First-principles data

MgZn3Se4 (P-43m)
functional: an optimally tuned hybrid (PBE-based)
tuned share of exact exchange at short range: 35.8 %
spread of the Wannier function that it's tuned on: 2.70 Å²

LaLuSe3 (Cmcm)
functional: an optimally tuned hybrid (PBE-based)
tuned share of exact exchange at short range: 32.4 %
spread of the Wannier function that it's tuned on: 2.86 Å²

sodium hydrogen selenide (Cc)
functional: an optimally tuned hybrid (PBE-based)
tuned share of exact exchange at short range: 53.7 %
spread of the Wannier function that it's tuned on: 2.13 Å²

KYSe2 (R-3m)
functional: an optimally tuned hybrid (PBE-based)
tuned share of exact exchange at short range: 37.4 %
spread of the Wannier function that it's tuned on: 2.48 Å²

defect chalcopyrite mercury gallium selenide
functional: an optimally tuned hybrid (PBE-based)
tuned share of exact exchange at short range: 28.3 %
spread of the Wannier function that it's tuned on: 2.71 Å²

TlTeF5 (P1)
functional: an optimally tuned hybrid (PBE-based)
tuned share of exact exchange at short range: 64.0 %
spread of the Wannier function that it's tuned on: 1.84 Å²

BiCdO2I (Amm2)
functional: an optimally tuned hybrid (PBE-based)
tuned share of exact exchange at short range: 37.2 %
spread of the Wannier function that it's tuned on: 3.08 Å²

cubic BaSnO3 (Pm-3m)
functional: an optimally tuned hybrid (PBE-based)
tuned share of exact exchange at short range: 24.7 %
spread of the Wannier function that it's tuned on: 1.47 Å²

ZnBe2N2 (Amm2)
functional: an optimally tuned hybrid (PBE-based)
tuned share of exact exchange at short range: 24.8 %
spread of the Wannier function that it's tuned on: 1.30 Å²

RbAgSe (P4/nmm)
functional: an optimally tuned hybrid (PBE-based)
tuned share of exact exchange at short range: 30.6 %
spread of the Wannier function that it's tuned on: 2.71 Å²

Ruddlesden-Popper barium orthoplumbate (I4/mmm)
functional: an optimally tuned hybrid (PBE-based)
tuned share of exact exchange at short range: 18.6 %
spread of the Wannier function that it's tuned on: 1.41 Å²

Cs4BiBr3 (C2/m)
functional: an optimally tuned hybrid (PBE-based)
tuned share of exact exchange at short range: 23.3 %
spread of the Wannier function that it's tuned on: 4.63 Å²

LaTh2O4N (R3m)
functional: an optimally tuned hybrid (PBE-based)
tuned share of exact exchange at short range: 16.8 %
spread of the Wannier function that it's tuned on: 2.37 Å²

RbKNb2O6 (Cm)
functional: an optimally tuned hybrid (PBE-based)
tuned share of exact exchange at short range: 21.7 %
spread of the Wannier function that it's tuned on: 1.56 Å²

LiSrP (P63/mmc)
functional: an optimally tuned hybrid (PBE-based)
tuned share of exact exchange at short range: 26.6 %
spread of the Wannier function that it's tuned on: 3.29 Å²

Rb2TeS2 (Imm2)
functional: an optimally tuned hybrid (PBE-based)
tuned share of exact exchange at short range: 31.0 %
spread of the Wannier function that it's tuned on: 4.37 Å²